According to r2SCAN, Th3Cu4P4O2 [I4/mmm] has a volume of 16.1 Å³ per atom.
At the r2SCAN+rVV10 level, C$_{8}$H$_{8}$BrNOTe [C2/c] shows a nearest neighbours (C–H) of 1.08 Å, a nearest neighbours (O–N) of 1.29 Å, a nearest neighbours (C–N) of 1.34 Å, a nearest neighbours (C–C) of 1.37 Å, a nearest neighbours (C–Te) of 2.06 Å and a nearest neighbours (Te–Br) of 2.68 Å.
According to r2SCAN, Zn$_{2}$Ag$_{7}$Ba$_{2}$ [C2/m] has a permittivity at 633 nm (ε1) of -11 and a permittivity at 633 nm (ε2) of 7.6.
According to r2SCAN, La3Ir8Sn [R3m] has a density of 15.3 g/cm³.